DFT results

Q: What does HSE06 (partly with r2SCAN force constants) + T-matrix give for In replacing Si in 4H-SiC (4H, hexagonal Si site, charge state -1) (remark: not checked against measurements; the defect's scattering is probably a little low; a weak resonance can come from the cell's size; from a small supercell, whose images affect the defect strongly)?
A: The phonon-scattering resonance frequency f_res is 4.4 THz.